compound  symmetry  case  functional  remark  surface energy [J/m²]
yttrium(III) sulfide  #70  (013) slab  r2SCAN+rVV10  -  0.69
HfNb3O6  #148  (3-1-21) slab  r²SCAN  -  1.30
Co5Si  #194  (0001) slab  r²SCAN  -  1.69
CsLiB2C14  #187  (0001) slab  r²SCAN  -  0.33
BiSn5Se6  P21/m  (201) surface  rev-vdW-DF2  perhaps lowered by a distortion  0.38
KSH  P21/m  (11-1) surface  r²SCAN  -  0.14
SrPtSi4O10  #130  (001) slab  r²SCAN  -  0.69
FrScTe2  #15  (111) slab  r²SCAN  -  0.27